An O atom (neighbours Zn at 2.04 Å (which has 4 O), In at 2.11 Å (4 O), In at 2.16 Å (5 O), In at 2.22 Å (6 O); 3.15 Å from the defect) at an O vacancy (charge +1; the missing O was bonded to 1 In and 2 Ga; nearest metals Ga at 2.2 Å, In at 2.3 Å, Ga at 2.9 Å, In at 2.9 Å and Zn at 3.6 Å) in InGaZnO4 in the amorphous phase was studied in LAK on r2SCAN geometries (remark: a learned potential made the glass; this form is never the stable one in HSE06), where its s-orbital spin population in the atom's PAW sphere equals 0.005 electrons and its p-orbital spin population in the atom's PAW sphere equals 0.055 electrons.

Within HSE06, a Zn_Ga center in beta-gallia (charge +1, spin 1, on the Ga site with 4 O at a mean 1.84 Å, about Cs symmetry, nucleus: Ga with 6 O at 1.92 to 2.06 Å, 2.04 Å from the atom with the most spin, mean of 2 alike) (remark: the sign means little, as η is near 1) is found to have a ⁶⁹Ga quadrupolar coupling constant CQ of 11.6 MHz and an asymmetry parameter η of 0.96.